First-principles data

monoclinic KBiP2S6(100) surface (P2_1, No. 4) / r²SCAN+rVV10 / surface formation energy 0.3 J m-2
orthorhombic NaLi2AsO4 (Pmn2_1, No. 31) / DFT (r2SCAN) / bulk elastic modulus 62 GPa
tetragonal DyV2Ga4(321) surface (I4/mmm, No. 139) / DFT (r2SCAN) / surface formation energy 1.6 J m-2
monoclinic Al3BN4(10-1) surface (Cm, No. 8) / DFT (r2SCAN) / surface formation energy 2.0 J m-2
rhombohedral UCo5 (R-3m, No. 166) / DFT (r2SCAN) / largest local moment 2.15 Bohr magnetons / μ0M 0.73 T / absolute spin polarisation at the Fermi level 60 %
anti-Ruddlesden-Popper Sr4P2O / hybrid DFT (HSE06) / calculated minimum direct energy gap 1.98 eV
fcc Fe23B6 / DFT (r2SCAN) / G 91 GPa / E 235 GPa
monoclinic Na3FeO3 (Cc, No. 9) / the RPA on the spins' coupling (on r²SCAN+U's orbitals) / RPA ferromagnetic stabilization energy -121 meV per magnetic atom